Computed values

formula	case	theory	remark	result
dissociation of Co(acac)2* into Co(acac)* and acac* on the Co(0001) surface	acac: acetylacetonate	rev-vdW-DF2	this method puts whole depositions too far uphill	ΔE of reaction with adsorbates at infinite separation 0.16 eV
Cu (111), bare	reaction [C4H9S]* + Zr(NMe2)4 → NMe2* + [C4H9S]Zr(NMe2)3 (Zr(NMe2)4 = tetrakis(dimethylamido)zirconium) at a full inhibitor layer of butanethiol (bound by BuSH → C4H9S* + ½ H2; 6.1 per nm²), less one molecule per cell,, in-plane cell area 1.48 nm²	optB88-vdW//r²SCAN+rVV10	not checked against measurements; a higher saddle may lie on the way; a surface atom is drawn up, over an unknown barrier; an inhibitor lifts off the surface, over an unknown barrier; from a constrained structure, not a true saddle; the true top may be higher	E_TS relative to the separated reactants 1.47 eV; reaction barrier from the adsorbed state 2.39 eV
o-HfO2(100) on a-SiO2	O atom (bonded to 2 Si at 1.60 to 1.61 Å with an angle of 151°; 5.5 Å from the defect's centre; 3.6 Å into the amorphous SiO2 from the interface) at interstitial O (charge 0; 6.2 Å into the amorphous SiO2 from the interface) in a stack	r²SCAN ΔSCF on HSE06 geometries	atoms' shifts narrowly missed their lab check; one small model of the interface	ΔE_B(O 1s) relative to the same atom in the defect-free system 0.01 eV
unsupported 6-cation-layer (001) slab cleaved from ferroelectric o-ZrO2 (Pca21)	polar c axis, 2 F⁻ adsorbed on the positive surface and 2 O replaced by F on the negative surface per 27 Å² cell, faces labeled by the as-cut polarization	r²SCAN+rVV10	not checked against measurements; the film left that phase as it relaxed, and what it became depends on the search; the k-mesh can miss a band edge	IE (positive polar face) 7.63 eV; ionization energy (IE) at the face with negative polarization charge 7.63 eV; electron affinity χ of the positively poled surface 3.48 eV; E_vac − E_CBM at the negative polar face 3.48 eV; calculated band gap E_g (counting any surface states) 4.15 eV
loss of one Cl atom from adsorbed SiCl2CH3 to the Ir(111) surface, leaving SiClCH3* and Cl*	-	harmonic transition-state theory on RPBE//rev-vdW-DF2	-	lg(k_fwd/s⁻¹) at 200 °C 7.4; lg(k_fwd/s⁻¹) at 300 °C 8.2; lg(k_fwd/s⁻¹) at 400 °C 8.9; log10 of the reverse rate constant in s⁻¹ at 300 °C, per site at unit coverages 6.6
gas-phase ligand exchange Ir(MeCp)(chd) + Al(CH3)3 → Ir(CH3)(chd) + Al(MeCp)(CH3)2	chd: 1,3-cyclohexadiene	PBE0-D3(BJ)//ωB97X-D3(BJ)	not checked against measurements	H(TS) − ΣH(isolated starting reactants) at 298 K for step 1 of 2 on the singlet path 79.5 kJ mol⁻¹
dissociation step *SiF2(CH3)2 → *SiF2CH3 + *CH3 on the (110) facet of Mo	-	harmonic transition-state theory on RPBE//rev-vdW-DF2	DFT didn't follow the whole path	log10 of the reverse rate constant in s⁻¹ at 300 °C, per site at unit coverages -2.4; log10 of the reaction probability per incident gas molecule at 300 °C -16.3
H/Si(111) (H-capped everywhere but the reacting site)	band of the Si-H stretch of SiH bonded to three Si (one mode per cell) at the reacting site after the step SiH4(g) → SiH3* + H* (at two neighbouring top atoms (bare Si and bare Si)), 1.2 nm² per periodic cell	GGA-PBEsol	the product may have lower forms	average length of the bonds undergoing the stretching vibration 1.509 Å
amorphous InGaZnO4 (cooled at 270 K/ps)	Zn atom (neighbours O at 1.80, 1.92 and 2.01 Å; nearest metal Ga at 3.08 Å; 2.19 Å from the defect) at an O vacancy holding one H (charge 0; as H on metal; the missing O was bonded to 2 In and 1 Ga; nearest metals In at 2.0 Å, Zn at 2.2 Å, Zn at 2.6 Å, Zn at 2.7 Å and Ga at 2.9 Å)	LAK on r²SCAN geometries	a learned potential made the glass; it may ionize in a larger cell	s-orbital spin population in the atom's PAW sphere -0.002 electrons; p-electron spin moment of the atom within its PAW sphere 0.003 electrons; d-orbital spin population in the atom's PAW sphere 0.009 electrons
monoclinic (P21/c) Hf0.5Zr0.5O2 with Y on 6.25% of the cation sites, Gd on 6.25% of the cation sites and compensating vacancies on 3.12% of the O sites	stress-free, one quasi-random Hf14Zr14Y2Gd2O62 cell	r²SCAN+rVV10	-	⟨ε^S⟩, static relative permittivity 18.2; smallest principal static relative permittivity, strain-clamped 15.7; middle eigenvalue of the static dielectric tensor at fixed strain 18.8; largest principal static ε_r at constant strain 20.3
amorphous HfO2 between TiN(001) electrodes with 5.2 more O per nm²	Hf atom (bonded to 7 O at 2.07 to 2.48 Å and 1 Cl at 2.76 Å; bonded to the added Cl; 3.4 Å into the amorphous HfO2 from the electrode's outer plane) at Cl on O's site (2.3 Å into the amorphous HfO2 from the electrode's outer plane) in a stack	r²SCAN ΔSCF	atoms' shifts narrowly missed their lab check; one small model of the interface; the stack has a lower, rebuilt form; a final state screened by an electron from the metal, up to 1 eV under the poorly screened one; the oxide's binding energies are probably too high	Fermi-referenced Hf 4f binding energy of the solid minus the vacuum-referenced value for HfF4 gas -8.23 eV
Ru(0001), with a quarter layer of O in hcp hollows (2×2)	C atom (bonded to 2 H and 2 C) of intact adsorbed EtCOOH, coverage 0.99 per nm²	r²SCAN ΔSCF on r²SCAN+rVV10 geometries	not checked against measurements; the hole is probably overscreened in this small cell	core-level C 1s binding-energy shift (relative to C bonded to 2 H and 2 C in gaseous EtCOOH, after adding the adsorbate-free surface's work function) -0.60 eV; final-state (screening) part of the C 1s shift (relative to C bonded to 2 H and 2 C in gaseous EtCOOH, after adding the adsorbate-free surface's work function) -1.60 eV
HfF4(100)	reaction Hf* + 4 F* + 2 CH3SH(g) → Hf vacancy + HfF2(SCH3)2(g) + 2 HF(g) at a top Hf atom (originally bonded to 6 F), 1.52 nm² slab cell	r²SCAN+rVV10	this method missed its lab check on which materials etch	ΔE_overall per atom removed 5.48 eV
diffusion of the Cu self-interstitial along the (101)[010] symmetric tilt grain boundary in θ-CuAl2	-	GGA-PBEsol	not checked against measurements; a lower structure of the clean boundary exists	migration energy along [010] 0.92 eV; migration energy along [-101] 0.92 eV; lowest activation energy for migration along the boundary minus that in the bulk 0.24 eV; migration barrier in the easiest direction minus the bulk's, plus the segregation energy -0.55 eV
Rh(acac)2 + H → Rh(acac) + H(acac) (all species adsorbed on Rh(111))	Hacac: acetylacetone (enol), acac: acetylacetonate	r²SCAN+rVV10//rev-vdW-DF2	this method puts whole depositions too far uphill; the slab's lower magnetic state isn't used	ΔE of reaction with adsorbates at infinite separation 1.15 eV
amorphous SiO2 with 4.1 OH per nm²	Ru atom (in a molecule with no bond to the surface; bonded to 10 C) of intact adsorbed (2,4-dimethylpentadienyl)(ethylcyclopentadienyl)ruthenium, coverage 0.69 per nm²	PBEsol ΔSCF on r²SCAN+rVV10 geometries	its lab check passed, but had no case like this; one small patch, and a learned potential made the glass; the surface is metastable, as it has a lower form; its calibration, in a metal, may not carry over; less sure for a transition metal in a compound	ruthenium 3d5/2 ionisation energy referred to the adsorbate-free surface's vacuum level after calibration against a single measured line 285.75 eV